Computed values

[r²SCAN+D3(BJ)] 4H-germanium (P63/mmc), -1.6% uniaxial strain along [11-20]: strain-induced change in total energy = 2.726 meV/atom, tension-positive uniaxial stress = -2.418 GPa